Computed values

Calculations on tetrakis(dimethylamido)hafnium adsorbed on a full inhibitor layer of p-toluidine (bound by toluidine + OH* → C7H8N* + H2O; 4.2 per nm²), less one molecule per cell, on amorphous HfO2 with 6.7 OH per nm² (1.19 nm² cell) with transition-state theory on rev-vdW-DF2//r²SCAN+rVV10 (remark: not checked against measurements; one patch of a glass that a learned potential made; with estimated vibrations) yield a 150 °C rate constant for desorption as the intact molecule, as log10(k/s⁻¹) of 11.7. With transition-state theory on rev-vdW-DF2//r²SCAN+rVV10, we obtain for the reaction Ru(tmm)(CO)3 → C7H5O3Ru* + H* (by C-H scission; Ru(tmm)(CO)3 = tricarbonyl(trimethylenemethane)ruthenium) at a full inhibitor layer of 1,3-diisopropylimidazol-2-ylidene (bound by IiPr → C9H15N2* + ½ H2; 1.9 per nm²), less one molecule per cell, on Ru(0001) (clean surface) (surface cell area 1.57 nm², p = 10 Pa) (remark: not checked against measurements; other bonds change too; with estimated vibrations) a lg(r_net / s⁻¹) per site, competing pathways excluded, T = 150 °C of 4.2, a lg(r_net / s⁻¹) per site, competing pathways excluded, T = 250 °C of 4.2 and a lg(r_net / s⁻¹) per site, competing pathways excluded, T = 350 °C of 4.1. Calculations on the reaction Si(NCO)4 → Si(NCO)3* + NCO* at a full inhibitor layer of butanethiol (bound by BuSH → C4H9S* + ½ H2; 6.1 per nm²), less one molecule per cell, on Cu(111) (clean surface) (surface cell area 1.48 nm², p = 10 Pa) with transition-state theory on rev-vdW-DF2//r²SCAN+rVV10 (remark: not checked against measurements; a higher saddle may lie on the way; from a constrained structure, not a true saddle; the product can fall back, so it assumes a further step that takes 1 s; with estimated vibrations) yield a lg(r_net / s⁻¹) per site, competing pathways excluded, T = 150 °C of -32.6, a lg(r_net / s⁻¹) per site, competing pathways excluded, T = 250 °C of -29.2 and a lg(r_net / s⁻¹) per site, competing pathways excluded, T = 350 °C of -26.8. With transition-state theory on ωB97M-V//r²SCAN+rVV10, we obtain for the reaction HfCl4 → HfCl3* + Cl* at a full inhibitor layer of (dimethylamino)trimethylsilane (bound by SiMe3(NMe2) → SiC3H9* + C2H6N*; 0.7 per nm²) on dehydrated amorphous SiO2 with 1.4 free OH groups per nm² and strained, exposed Si atoms (surface cell area 1.45 nm², p = 10 Pa) (remark: not checked against measurements; one patch of a glass that a learned potential made; the slab has a lower form; with estimated vibrations) a log10 k_fwd (k_fwd in s⁻¹, adsorbed reactant) at 250 °C of 5.0. With transition-state theory on HSE06-D3(BJ)//r²SCAN+rVV10, we obtain for the reaction Ru(CO)3(tmm·H)* + H2 → RuH(CO)3* + tmm·H2 on Si(100)-(2×1), with one H on each dimer atom, carrying the product of Si-H* + Ru(tmm)(CO)3 → Si-Ru(CO)3(tmm·H)* (surface cell area 1.18 nm², p = 10 Pa) (remark: not checked against measurements; the precursor's own reaction is doubtful) an Arrhenius activation energy at 250 °C, relative to the adsorbed state of 1.18 eV, a log10 k_fwd (k_fwd in s⁻¹, adsorbed reactant) at 250 °C of -1.2, a log10 of the back-reaction rate constant in s⁻¹ at 250 °C of -1.9, a kB T² d ln k_des/dT for the gaseous product at 250 °C of 1.03 eV, a log10 of the desorption rate constant of the gaseous product in s⁻¹ at 250 °C of 7.8 and a log10 of the reaction probability at 250 °C of -13.4. Calculations on H2 adsorbed on amorphous MoO3 (OH coverage 4.1 nm⁻²) as native molybdenum oxide, functionalized via O-H* + MoO2Br2 → O-MoO2Br* + HBr (lateral cell area: 1.46 nm²) with r²SCAN+rVV10 (remark: one patch of a glass that a learned potential made; the precursor's own reaction is doubtful) yield a μ_cell(after adsorption) − μ_cell(before adsorption), positive for the positive end outward of 0.00 e Å, a zero-point vibrational energy correction to E_ads of 0.04 eV and an adsorption entropy ΔS_ads at 250 °C and 1 bar, harmonic approximation of -59 J/(mol K). Calculations on the reaction [C4H12O3Si]* + Mo(CO)6 → [C4H12O3Si]Mo(CO)5* + CO at a full inhibitor layer of butyltrihydroxysilane (bound by Si(nBu)(OH)3 → SiC4H11O3* + ½ H2; 5.2 per nm²) on Mo(110) (clean surface) (lateral cell area: 1.54 nm²) with optB88-vdW//r²SCAN+rVV10 (remark: not checked against measurements; from a constrained structure, not a true saddle; the reference layer relaxed to a lower form) yield a TS energy relative to separated reactants of 4.38 eV and an Ea from the adsorbed state of 4.91 eV. Calculations on methoxo(methyl)bis(methylcyclopentadienyl)hafnium adsorbed on a-Al2O3 (F coverage: 7.2 nm⁻²) (lateral cell area: 2.22 nm²) with r²SCAN+rVV10 (remark: not checked against measurements; one patch of a glass that a learned potential made; the slab has a lower form) yield a molecular adsorption energy, E(surface + molecule) − E(surface) − E(molecule) of -2.22 eV. Calculations on the reaction [C6H5O]* + MoCl5 → Cl* + [C6H5O]MoCl4 at a full inhibitor layer of phenol (bound by phenol → C6H5O* + H*; 1.7 per nm²), less one molecule per cell, on amorphous Si3N4 with 4.3×10¹⁴ cm⁻² NH2 and 4.3×10¹⁴ cm⁻² NH (surface cell area 1.16 nm², p = 10 Pa) with transition-state theory on rev-vdW-DF2//r²SCAN+rVV10 (remark: not checked against measurements; from a constrained structure, not a true saddle; its edge-sharing tetrahedra may be unusually reactive; its electronic state is in doubt; one patch of a glass that a learned potential made; the slab has a lower form; with estimated vibrations) yield a log10 k_fwd (k_fwd in s⁻¹, adsorbed reactant) at 400 °C of -3.8. With transition-state theory on optB88-vdW//r²SCAN+rVV10, we obtain for H2 adsorbed on hydroxylated monoclinic ZrO2(-111), with 4.5 bridging OH per nm², carrying the product of O-H* + Mo(NMe2)4 → O-Mo(NMe2)3* + HNMe2 (surface cell area 1.33 nm², p = 10 Pa) (remark: not checked against measurements; a bond of the adsorbed molecule is much longer than in the gas; includes a rearrangement of the surface; the precursor's own reaction is doubtful) a log10 of the fractional coverage of physisorbed or chemisorbed intact molecules in equilibrium with the gas at 250 °C, not counting reactions of -10.3. With transition-state theory on ωB97M-V//r²SCAN+rVV10, we obtain for the reaction Ru(tmm)(CO)3 → Ru(tmm)(CO)2* + CO (Ru(tmm)(CO)3 = tricarbonyl(trimethylenemethane)ruthenium) on 2×1-reconstructed Ge(100) with both atoms of each dimer terminated by one H apiece (surface cell area 1.28 nm², p = 10 Pa) (remark: r2SCAN+rVV10 missed its lab check on sticking probabilities; with estimated vibrations) a lg(r_net / s⁻¹) per site, competing pathways excluded, T = 150 °C of -12.4, a lg(r_net / s⁻¹) per site, competing pathways excluded, T = 250 °C of -9.9, a lg(r_net / s⁻¹) per site, competing pathways excluded, T = 350 °C of -8.2 and a lg(r_net / s⁻¹) per site, competing pathways excluded, T = 450 °C of -6.9. With transition-state theory on rev-vdW-DF2//r²SCAN+rVV10, we obtain for the reaction MoO2Br* + H2 → MoHOBr(OH)* on Cu2O(100) with 5.6 μ-OH/nm² (a copper native-oxide model) bearing the O-MoO2Br* product of O-H* + MoO2Br2 → O-MoO2Br* + HBr (surface cell area 1.43 nm², p = 10 Pa) (remark: not checked against measurements; a lower path may exist; the path was followed in a higher electronic state; the product can fall back, so it assumes a further step that takes 1 s; with estimated vibrations) a lg(r_net / s⁻¹) per site, competing pathways excluded, T = 150 °C of -18.0, a lg(r_net / s⁻¹) per site, competing pathways excluded, T = 250 °C of -16.7, a lg(r_net / s⁻¹) per site, competing pathways excluded, T = 350 °C of -15.8 and a lg(r_net / s⁻¹) per site, competing pathways excluded, T = 450 °C of -15.2.